hydroxylated α-cristobalite SiO2(101) (single silanols, 4.9 OH/nm²), gain peak (mostly the symmetric C-H stretch of CH3 bonded to Si) in the infrared difference spectrum (after less before, reacting groups only, field normal to the surface, 20 cm-1 line width) of the step Hf-O-H* + SiMe3(NMe2) → Hf-O-SiMe3* + HNMe2 (earlier: HfCl4 binds at O-H and loses Cl as HCl, then H2O replaces the grafted group's Cl with OH, releasing HCl (three times)), simulation cell of 1.6 nm²; r2SCAN+rVV10 (remark: such values missed their lab check in r2SCAN+rVV10; the product may have lower forms); harmonic frequency: 3016 cm-1
bare Ru(0001) surface, band of the antisymmetric deformation of CH3 bonded to N (mixed with the umbrella of CH3 bonded to N; the higher in wavenumber of 2 such; 2 modes per cell) at the reacting site before the step SiMe3* → SiMe2* + Me* (earlier: SiMe3(NMe2) dissociates at its bond to NMe2), simulation cell of 1.0 nm²; rev-vdW-DF2 (remark: such values missed their lab check in r2SCAN+rVV10); harmonic vibrational frequency (intensity-weighted average): 1441 cm-1
monoclinic hafnium oxide, titanium–nitrogen complex (Ti_Hf–N_i), charge +2, C1 symmetry, local vibrational mode: the 2nd highest of 2, an asymmetric O-N-O stretch; RPBE at r2SCAN's lattice (remark: its lab check passed, but had no case like this); harmonic vibrational frequency: 904 cm-1
GaN (gallium nitride), boron–manganese complex (BGa–MnGa), charge 0, C1 symmetry, local vibrational mode: the highest of 9; PBEsol at r2SCAN's lattice (remark: may lie within the host's longitudinal optical band); harmonic vibrational frequency: 767 cm-1
β-silicon nitride, magnesium–titanium complex (MgSi–TiSi), charge -1, C1 symmetry, local vibrational mode: the 2nd highest of 4, mostly of atoms other than the defect's Mg; HSE06 at r2SCAN's lattice (remark: may lie within the host's longitudinal optical band); harmonic vibrational frequency: 1153 cm-1